First-principles data

Within DFT-r2SCAN, ScTiCo2Sb2 [Pmn21, No. 31] is found to have a scandium 3d occupation number per atom of 1.9, an occupied Sc 3d band centre relative to EF of -1.76 eV, a titanium 3d occupation number per atom of 2.9, an occupied Ti 3d band centre relative to EF of -1.47 eV, a cobalt 3d occupation number per atom of 8.1 and an occupied Co 3d band centre relative to EF of -1.18 eV.
Within DFT-r2SCAN, Co3Sn2Se2 [R-3m, No. 166] is found to have a cobalt 3d occupation number per atom of 8.0, an occupied Co 3d band centre relative to EF of -1.69 eV, a tin 5s occupation number per atom of 1.6, an occupied Sn 5s band centre relative to EF of -7.53 eV, a tin 5p occupation number per atom of 2.5 and an occupied Sn 5p band centre relative to EF of -3.71 eV.
Within DFT-r2SCAN, Cu2WO5 [C2/m, No. 12] is found to have a copper 3d occupation number per atom of 9.2, a VBM-referenced center of mass of the occupied Cu 3d partial DOS of -2.13 eV, a tungsten 5d occupation number per atom of 3.2, a VBM-referenced center of mass of the occupied W 5d partial DOS of -5.32 eV, an oxygen 2p occupation number per atom of 4.9 and a VBM-referenced center of mass of the occupied O 2p partial DOS of -3.94 eV.
C10H14N2O8P2Zn2 [P21/c, No. 14] was studied in r²SCAN+rVV10, where its nitrogen 2p occupation number per atom equals 3.7, its VBM-referenced center of mass of the occupied N 2p partial DOS equals -4.33 eV, its hydrogen 1s occupation number per atom equals 0.7, its VBM-referenced center of mass of the occupied H 1s partial DOS equals -5.22 eV, its zinc 3d occupation number per atom equals 9.9 and its VBM-referenced center of mass of the occupied Zn 3d partial DOS equals -3.86 eV.
Within r²SCAN+rVV10, Tl2SmErSe4 [P2/m, No. 10] is found to have a thallium 6s occupation number per atom of 1.9, a VBM-referenced center of mass of the occupied Tl 6s partial DOS of -4.98 eV, a thallium 6p occupation number per atom of 0.9, a samarium 5d occupation number per atom of 1.8, an erbium 5d occupation number per atom of 1.8 and a selenium 4p occupation number per atom of 4.6.
Mo was studied in DFT-r2SCAN, where its molybdenum 4d occupation number per atom equals 5.1 and its occupied Mo 4d band centre relative to EF equals -2.99 eV.
Within DFT-r2SCAN, Y2CrAuC [P4/mmm] is found to have a carbon 2p occupation number per atom of 3.4 and an occupied C 2p band centre relative to EF of -2.86 eV.
Within r²SCAN+rVV10, C12H8CaN2O6 [P21/c, No. 14] is found to have a carbon 2p occupation number per atom of 2.7, a VBM-referenced center of mass of the occupied C 2p partial DOS of -5.24 eV, an oxygen 2p occupation number per atom of 4.7, a VBM-referenced center of mass of the occupied O 2p partial DOS of -2.68 eV, a nitrogen 2p occupation number per atom of 2.5 and a VBM-referenced center of mass of the occupied N 2p partial DOS of -7.15 eV.
Within DFT-r2SCAN, La2Au3Ga2 [Cmcm, No. 63] is found to have a lanthanum 5d occupation number per atom of 2.2, an occupied La 5d band centre relative to EF of -2.74 eV, a lanthanum 4f occupation number per atom of 0.2, an occupied La 4f band centre relative to EF of -2.26 eV, a gold 5d occupation number per atom of 9.5 and an occupied Au 5d band centre relative to EF of -5.19 eV.
Within DFT-r2SCAN, La2(CN2)NCl [Cmmm, No. 65] is found to have a lanthanum 5d occupation number per atom of 1.5, a VBM-referenced center of mass of the occupied La 5d partial DOS of -3.00 eV, a lanthanum 4f occupation number per atom of 0.2, a VBM-referenced center of mass of the occupied La 4f partial DOS of -1.75 eV, a carbon 2p occupation number per atom of 1.9 and a VBM-referenced center of mass of the occupied C 2p partial DOS of -5.82 eV.
BaSrInSn [Amm2, No. 38] was studied in DFT-r2SCAN, where its tin 5s occupation number per atom equals 1.6, its occupied Sn 5s band centre relative to EF equals -6.80 eV, its tin 5p occupation number per atom equals 3.7 and its occupied Sn 5p band centre relative to EF equals -1.40 eV.
TlSr2AtO6 [R3, No. 146] was studied in DFT-r2SCAN, where its thallium 6s occupation number per atom equals 0.8, its VBM-referenced center of mass of the occupied Tl 6s partial DOS equals -6.16 eV, its thallium 6p occupation number per atom equals 0.7, its VBM-referenced center of mass of the occupied Tl 6p partial DOS equals -3.79 eV, its astatine 6p occupation number per atom equals 2.0 and its VBM-referenced center of mass of the occupied At 6p partial DOS equals -5.90 eV.
Within r²SCAN+rVV10, CaSn2Se4 [Cmcm, No. 63] is found to have a tin 5s occupation number per atom of 1.6, an occupied Sn 5s band centre relative to EF of -6.92 eV, a tin 5p occupation number per atom of 1.9, a selenium 4p occupation number per atom of 4.7 and an occupied Se 4p band centre relative to EF of -3.04 eV.
Ti2MnFe3 [P63/mmc] was studied in DFT-r2SCAN, where its titanium 3d occupation number per atom equals 2.9, its occupied Ti 3d band centre relative to EF equals -1.89 eV, its manganese 3d occupation number per atom equals 5.8, its occupied Mn 3d band centre relative to EF equals -2.19 eV, its iron 3d occupation number per atom equals 6.8 and its occupied Fe 3d band centre relative to EF equals -2.52 eV.
Within DFT-r2SCAN, Mg6Ir2Pd [P-3m1, No. 164] is found to have an iridium 5d occupation number per atom of 8.8, an occupied Ir 5d band centre relative to EF of -2.21 eV, a palladium 4d occupation number per atom of 9.7 and an occupied Pd 4d band centre relative to EF of -3.36 eV.
Zn2TeSe [R3m, No. 160] was studied in r²SCAN+rVV10, where its selenium 4p occupation number per atom equals 5.1 and its VBM-referenced center of mass of the occupied Se 4p partial DOS equals -3.13 eV.
Na3Ce5Cl18 [P-6, No. 174] was studied in r²SCAN+U, where its cerium 5d occupation number per atom equals 1.5, its cerium 4f occupation number per atom equals 1.2, its VBM-referenced center of mass of the occupied Ce 4f partial DOS equals -0.27 eV, its chlorine 3p occupation number per atom equals 5.4 and its VBM-referenced center of mass of the occupied Cl 3p partial DOS equals -2.85 eV.
Within DFT-r2SCAN, TiAuIn [P63/mmc, No. 194] is found to have an indium 5p occupation number per atom of 2.6 and an occupied In 5p band centre relative to EF of -3.40 eV.
LiSmSn [P63mc, No. 186] was studied in DFT-r2SCAN, where its samarium 5d occupation number per atom equals 2.1, its occupied Sm 5d band centre relative to EF equals -1.68 eV, its tin 5s occupation number per atom equals 1.4, its occupied Sn 5s band centre relative to EF equals -7.06 eV, its tin 5p occupation number per atom equals 3.5 and its occupied Sn 5p band centre relative to EF equals -1.62 eV.
Y2Co3 [Cmce] was studied in DFT-r2SCAN, where its yttrium 4d occupation number per atom equals 2.2, its occupied Y 4d band centre relative to EF equals -2.09 eV, its cobalt 3d occupation number per atom equals 7.8 and its occupied Co 3d band centre relative to EF equals -2.32 eV.
Within r²SCAN+rVV10, MgSb2Se4 [Cmc21, No. 36] is found to have an antimony 5s occupation number per atom of 1.9, a VBM-referenced center of mass of the occupied Sb 5s partial DOS of -8.42 eV, an antimony 5p occupation number per atom of 2.5, a selenium 4p occupation number per atom of 4.7 and a VBM-referenced center of mass of the occupied Se 4p partial DOS of -2.55 eV.
Within DFT-r2SCAN, inverse perovskite LiBaH3 is found to have a barium 5p occupation number per atom of 6.0, a VBM-referenced center of mass of the occupied Ba 5p partial DOS of -12.11 eV, a hydrogen 1s occupation number per atom of 1.6 and a VBM-referenced center of mass of the occupied H 1s partial DOS of -1.83 eV.
Within DFT-r2SCAN, La3Rh2Zn [P4/mmm, No. 123] is found to have a lanthanum 5d occupation number per atom of 2.3, an occupied La 5d band centre relative to EF of -2.16 eV, a lanthanum 4f occupation number per atom of 0.2, an occupied La 4f band centre relative to EF of -1.66 eV, a rhodium 4d occupation number per atom of 8.4 and an occupied Rh 4d band centre relative to EF of -2.21 eV.
Within DFT-r2SCAN, RaGeTeO6 [P-6c2, No. 188] is found to have a tellurium 5p occupation number per atom of 1.3, a VBM-referenced center of mass of the occupied Te 5p partial DOS of -4.74 eV, an oxygen 2p occupation number per atom of 5.1 and a VBM-referenced center of mass of the occupied O 2p partial DOS of -1.98 eV.